Computed values

* scheelite SrWO4 [I41/a]: SCAN+rVV10 heat of formation -2.92 eV per atom; vs lab value: formation enthalpy = -1621.3 kJ/mol (298 K)
* CoGe2I6 [C2/m, no. 12]: SCAN+rVV10 (remark: doubtful: it includes the strain energy of another functional's geometry) heat of formation -0.50 eV per atom